{"compound": "rhombohedral Pt2Cu3", "space_group": "R-3m", "method": "EAM (force field)", "min. optical phonon freq. at Γ (imag. as negative) [cm⁻¹]": 50.97}